ωB97X-D3(BJ) run on gaseous GeCl2⁺, doublet, cation of: germanium dichloride finished: Hirshfeld charge on Ge = 0.76 e, Hirshfeld partial charge on each chlorine atom = 0.12 e, Hirshfeld spin population on the Ge atom = 0.57, Hirshfeld spin density on each chlorine atom = 0.22
ωB97X-D3(BJ) run on gaseous Ge(OAc)2⁻, doublet, rearranged, anion of: bis(acetato)germanium finished: Hirshfeld charge on Ge = -0.01 e, Hirshfeld spin population on the Ge atom = 0.82